Simulation summary

r2SCAN+rVV10//rev-vdW-DF2 gives CH<sub>3</sub>CH<sub>2</sub>I* dissociation to C<sub>2</sub>H<sub>5</sub>* and I* on Ru(0001) with 1.9 preadsorbed methylcyclopentadienyl groups per nm² (periodic surface cell of 1.59 square nanometres) (remark: the same calculation in rev-vdW-DF2 missed its lab check on clean surfaces' barriers; the clean surface's cell may differ in width; further bonds break past the saddle) a TS energy shift, covered minus clean surface, gas-referenced of 0.27 eV. r2SCAN+rVV10//rev-vdW-DF2 predicts that the reaction Rh(CH2CHCHCH2)(Cp)* → Rh(Cp)* + CH2CHCHCH2* on Rh(211) precovered with 7.9 NH per nm² (periodic surface cell of 1.78 square nanometres) (remark: the same calculation in rev-vdW-DF2 missed its lab check on clean surfaces' barriers; the slab's lower magnetic state isn't used; it binds differently on the clean surface) has a TS energy shift, covered minus clean surface, gas-referenced of 3.53 eV. rev-vdW-DF2 predicts that the reaction Ni(CH2CHCH2)(Cp)* → Ni(cyclo[CCHCHCHCH])(CH2CHCH2)* + H* on Ni/Si-terminated NiSi(111) precovered with 2.6 Si per nm² (periodic surface cell of 1.16 square nanometres) (remark: this method missed its lab check on clean surfaces' barriers; it binds differently on the clean surface) has a TS energy shift, covered minus clean surface, gas-referenced of 0.38 eV. optB88-vdW//rev-vdW-DF2 predicts that the reaction Ir(MeCp)(chd)* → Ir(cyclo[C(CH2)CHCHCHCH])(chd)* + H* on Ir(211) precovered with 7.7 O per nm² (1.82 nm² cell, chd: 1,3-cyclohexadiene) (remark: the same calculation in rev-vdW-DF2 missed its lab check on clean surfaces' barriers; it binds differently on the clean surface) has a TS energy shift, covered minus clean surface, gas-referenced of 2.20 eV. optB88-vdW//rev-vdW-DF2 predicts that the elementary step MoO<sub>2</sub>I<sub>2</sub>* + Al* ⟶ MoO<sub>2</sub>I* + AlI* on Al-precovered Mo(110) at 14.3 Al per nm² (periodic surface cell of 1.12 square nanometres) (remark: the same calculation in rev-vdW-DF2 missed its lab check on clean surfaces' barriers; only an estimate, as no saddle converged) has a TS energy shift, covered minus clean surface, gas-referenced of 2.20 eV. RPBE//rev-vdW-DF2 gives W(CH<sub>3</sub>)<sub>6</sub>* → W(CH<sub>2</sub>)(CH<sub>3</sub>)<sub>5</sub>* + H* on I-precovered, Si-terminated tetragonal WSi<sub>2</sub>(112) (4.8 I/nm²) (periodic surface cell of 1.24 square nanometres) (remark: the surface itself rearranges; the layer rearranges into a higher form than its reference, and a lower one may exist; a lower path, on which other bonds change too, may exist; only an estimate, as no saddle converged; the clean surface's value is doubtful) a TS energy shift, covered minus clean surface, gas-referenced of 2.63 eV. optB88-vdW//rev-vdW-DF2 gives the reaction Al(CH<sub>3</sub>CH(CH<sub>2</sub>)CH<sub>3</sub>)3* → Al(CH<sub>3</sub>CH(CH<sub>2</sub>)CH<sub>3</sub>)2* + CH<sub>3</sub>CH(CH<sub>2</sub>)CH<sub>3</sub>* on Al-terminated RuAl(100) precovered with 13.6 O per nm² (periodic surface cell of 1.61 square nanometres) (remark: the same calculation in rev-vdW-DF2 missed its lab check on clean surfaces' barriers; the layer has a lower arrangement that the search missed; the saddle has no imaginary mode on a rigid slab; the surface itself rearranges; the layer rearranges into a lower form than its reference; the search may have missed a lower arrangement of the layer; may include a further rebuilding of the surface; the clean surface was searched harder than the layer; it binds differently on the clean surface) a TS energy shift, covered minus clean surface, gas-referenced of -1.61 eV.